First-principles data

We ran GGA-PBE on AgCuSi4Zr2 in P-4m2 (remark: doubtful: it includes the strain energy of another functional's geometry) and found that its enthalpy of formation is -0.4 eV atom⁻¹.
When F2HNa3 in C2/m (uniaxial [100] strain of -0.8%) is calculated with GGA-PBE, the V/N is 13 A^3/atom.